DFT (r2SCAN) gives F6PbSi (R-3) an average volume per atom of 12.0 Å^3/atom.
hybrid DFT (HSE06) gives Br4Cl2InTl (C2/m) a calculated minimum direct band gap of 2.73 eV.
r²SCAN+rVV10 predicts that CsGdTe4 (P4/nbm) has a net magnetization of 0.00 μ_B/atom.
DFT (PBE) gives cubic OZr a ΔHf of -2.26 eV/atom.